GaSb (F4̄3m, #216), constant hydrostatic P = 8 GPa, tension ∥ [111], other σ_ij relaxed, σ and ε referenced to the state under P alone by r²SCAN -> ΔH at tensile strain ε = 1% 1.0 meV atom⁻¹, ΔH at tensile strain ε = 2.5% 6.2 meV atom⁻¹, ΔH at tensile strain ε = 5% 24.7 meV atom⁻¹, ΔH at tensile strain ε = 7.5% 54.6 meV atom⁻¹, ΔH at tensile strain ε = 10% 95.1 meV atom⁻¹, ΔH at tensile strain ε = 12.5% 144.6 meV atom⁻¹